DFT results

Calculations on In$_{2}$Rh (P4/mmm, #123) (keeping the CoIn$_{2}$ lattice) with HSE06 hybrid DFT yield a softest optical mode frequency at q = 0 (negative if unstable) of 103.8 cm-1.
Calculations on BiSbTe$_{2}$I$_{2}$ (Pm, #6) with rVV10 yield a softest optical mode frequency at q = 0 (negative if unstable) of 44.83 cm-1.
With Stillinger-Weber (force field), we obtain for Zn$_{2}$HgCdSe$_{4}$ (Cm, #8) (-1% [100] uniaxial strain) a softest optical mode frequency at q = 0 (negative if unstable) of 60.21 cm-1.
Calculations on K$_{2}$TeCl$_{4}$I$_{2}$ (I4/m, #87) with DFT (PBEsol) yield a softest optical mode frequency at q = 0 (negative if unstable) of 26.17 cm-1, an average high-frequency dielectric constant of 3.979, a long-wavelength refractive index n$_{∞}$ averaged over polarisation directions of 1.995 and a birefringence (n$_{e}$ − n$_{o}$) of 0.315.
With DFT (PBEsol), we obtain for Zn$_{4}$FeMn (P4/mmm, #123) a softest optical mode frequency at q = 0 (negative if unstable) of 73.78 cm-1.
With SOGGA, we obtain for chromium monocarbide (CrC) (Fm$\bar{3}$m, #225) (+1.6% biaxial strain parallel to (110)) a softest optical mode frequency at q = 0 (negative if unstable) of 457.5 cm-1.
Calculations on Cu$_{2}$BaSiS$_{3}$Se (P1, #1) (keeping the BaCu$_{2}$GeS$_{3}$Se lattice) with DFT (PBEsol) yield a softest optical mode frequency at q = 0 (negative if unstable) of 34.87 cm-1.
With r²SCAN+D3(BJ), we obtain for α-carbon monoxide (at a pressure of 0.5 GPa) (remark: doubtful: two programs disagree under rVV10) a softest optical mode frequency at q = 0 (negative if unstable) of 53.19 cm-1.
With DFT (PBEsol), we obtain for Al$_{3}$Cu$_{2}$PdZrSc$_{2}$ (Amm2, #38) a softest optical mode frequency at q = 0 (negative if unstable) of 126.0 cm-1, an e-ph coupling constant of 0.431 and an electron mean free path (EMFP) at 300 K of 3.427 nm.
Calculations on Al$_{3}$AuLa$_{3}$Si$_{2}$ (P$\bar{6}$2m, #189) with DFT (PBEsol) yield a softest optical mode frequency at q = 0 (negative if unstable) of 55.37 cm-1, a phonon contribution to the basal-plane electrical resistivity at 300 K of 101.5 micro-ohm cm, a c-axis electron-phonon resistivity at 300 K of 203.5 micro-ohm cm, an e-ph coupling constant of 0.941 and an electron mean free path (EMFP) at 300 K of 2.635 nm.
Calculations on Ga$_{2}$MgSe$_{3}$Te (P1, #1) (+1.5% strain along the [010] axis, no transverse cell relaxation) with r2SCAN meta-GGA yield a softest optical mode frequency at q = 0 (negative if unstable) of 70.04 cm-1, an average high-frequency dielectric constant of 6.247 and a long-wavelength refractive index n$_{∞}$ averaged over polarisation directions of 2.499.
With DFT (PBEsol), we obtain for In$_{2}$AgLiS$_{4}$ (I$\bar{4}$, #82) (keeping the LiAgGa$_{2}$S$_{4}$ lattice) a softest optical mode frequency at q = 0 (negative if unstable) of 11.62 cm-1, an average high-frequency dielectric constant of 6.486, a long-wavelength refractive index n$_{∞}$ averaged over polarisation directions of 2.547 and a birefringence (n$_{e}$ − n$_{o}$) of -0.042.
With DFT (PBEsol), we obtain for InZr$_{2}$C (R$\bar{3}$m, #166) a softest optical mode frequency at q = 0 (negative if unstable) of 88.99 cm-1, a phonon contribution to the basal-plane electrical resistivity at 300 K of 11.91 micro-ohm cm, a c-axis electron-phonon resistivity at 300 K of 42.35 micro-ohm cm, an e-ph coupling constant of 0.207 and an electron mean free path (EMFP) at 300 K of 12.85 nm.
With MACE-MPA-0 (machine-learned potential), we obtain for Ga$_{3}$NiLa (I4mm, #107) a softest optical mode frequency at q = 0 (negative if unstable) of 79.95 cm-1.
With PET-OMat-S (machine-learned potential), we obtain for Mn5Pt (Cmmm) a softest optical mode frequency at q = 0 (negative if unstable) of 55.22 cm-1.
With r²SCAN+D3(BJ), we obtain for Mo$_{2}$W$_{2}$S$_{7}$Se (P3m1, #156) (+1.5% biaxial strain in (0001), no Poisson relaxation) a softest optical mode frequency at q = 0 (negative if unstable) of 16.94 cm-1.